DFT results

formula, space group, case, functional, remark, result
hexagonal NpPd3 (0001), "P63/mmc, hexagonal", 21.3-Å-thick slab, LDA, -, total magnetic moment per atom 0.84 μ_B/atom
TaMo3Se6Te2, Cm, "neutral Te-on-Mo antisite (site 1 of 3), 24-atom cell, from the pure elements", HSE06, doubtful: it includes the strain energy of another functional's geometry, formation energy E_f 4.18 eV
BaMg2PtAu, I4mm, "(100) surface, 4.4 Å film", vdW-DF3-opt1, -, calculated energy gap 0.00 eV
orthorhombic BeZnTe2, "Pmc21, orthorhombic", "neutral missing tellurium atom (site 1 of 2), relative to the pure elements, supercell of 32 atoms", PBEsol, -, formation energy E_f 3.38 eV
tetragonal Ti5Mo3, "P4/mmm, tetragonal", -, EAM (force field), -, Hill shear modulus 68.53 GPa; Hill Young's modulus EH 178.9 GPa; elastic stiffness constant C11 227.6 GPa; elastic stiffness constant C12 124.0 GPa; elastic stiffness constant C13 125.7 GPa; elastic stiffness constant C33 182.0 GPa
CaZrP, P4/nmm, "(100) surface, 18.5 Å film", MGGAC, -, "near-Fermi-level density of states (DOS, window half-width ≈ 0.2 eV) 0.469 states/eV per atom"
TaCo6Ge6, P6/mmm, -, HSE06, -, "near-Fermi-level density of states (DOS, window half-width ≈ 0.4 eV) 0.284 states/eV per atom"
tetragonal Ca2PdIn (110), "P4/mmm, tetragonal", 9.9-Å-thick slab, HSE06, doubtful: it includes the strain energy of another functional's geometry, surface energy per unit area 0.63 J/m^2